SnCaO₃ (space group R3̄), manganese substituting for tin (Mn(Sn)), 1 in 6 / DFT (r2SCAN) / lattice parameter a 5.447 angstrom / length of lattice vector c 15.25 angstrom / mean dopant–neighbour distance over the 6 closest atoms 1.952 angstrom / per-atom volume change ΔV/V0 -2.332 %
BaSrIrBiO6 (space group P1) / DFT (r2SCAN) / ΔEf -1.89 eV per atom